Calculated properties

* YCo3Zn2 [P6/mmm], wavelength: 633, thickness: 10: r²SCAN minimum ħω_p over polarizations 3.43 eV, ω_p,mid/ω_p,max (principal values) 0.58, optical reflectivity at a wavelength of 633 nm 57 %, Q_LSP (−ε′/ε″) at 633 nm 0.19, lightness index L* 80, a* (CIE 1976 L*a*b*) 0.00